DFT results

Ni2VP3 (Pmc21) by r²SCAN => V/N 12.2 Å^3/atom
CSn₃ (Pmmn) by GGA-PBEsol => V/N 24.5 Å^3/atom
Ni₅Pd₄ (I4/mmm) by r²SCAN => V/N 12.6 Å^3/atom
TiHfZrTaSe8 (Cm) by r²SCAN+D3(BJ) => V/N 23.6 Å^3/atom